First-principles data

2×1-reconstructed Si(001) with rebonded SB steps, otherwise H-terminated, reaction GeH4(g) → GeH3* + H* (dissociative adsorption) at two neighbouring rebonded atoms at a step's foot (bare Si and bare Si), 4.73 nm² supercell | HSE06-D3(BJ)//r²SCAN+rVV10 (remark: not checked against measurements) | adsorption energy before reaction (negative if bound): -0.27 eV | reaction energy (from the separated reactants to the product, at the best site found): -2.75 eV